Calculated properties

DFT (PBEsol) predicts that CuRhS2 (space group R-3m) (remark: without LO-TO splitting) has a highest-frequency Γ mode without LO–TO splitting of 441 cm^-1.
M06-SX predicts that Cd3Mg2SeTe4 (space group I-4m2) (at 4 GPa) has a calculated band gap of 2.3 eV.
r2SCAN meta-GGA predicts that inverse perovskite Sr3SnO (+1.6% uniaxial strain along [001]) has a ρ_calc of 4.799 g/cm³, an average nearest-neighbor distance of 2.787 Å, a minimum first-shell coordination distance d_min of O of 2.565 Å, a longest O–neighbour distance in the first coordination sphere of 2.614 Å and a mean lateral strain ε_lat of -0.336 %. As measured, unstrained Sr3SnO (perovskite type, Pm-3m) has a density of 4.78 g/cm³.
HSE06 hybrid DFT predicts that CoIr3Sb4Te4 (space group R3) (-2.4% biaxial strain in the (0001) plane) has a V/N of 21 Å³ per atom.
BEEF-vdW predicts that Ni2AuAg (space group Fm-3m) has a magnetization M of 0.1 μ_B/atom.
r2SCAN+rVV10 predicts that C (space group R-3m) (+2.4% shear strain between [1-100] and [0001]) has an average nearest-neighbor distance of 1.418 Å, a minimum first-shell coordination distance d_min of C of 1.418 Å and a longest C–neighbour distance in the first coordination sphere of 1.418 Å.
optB88-vdW predicts that CuRuCo4Ni4 (space group P2/m) has a calculated band gap of 0.0 eV.
r2SCAN meta-GGA predicts that Cr2MoRh6Pt3 (space group C2/m) has a V/N of 14 Å³ per atom.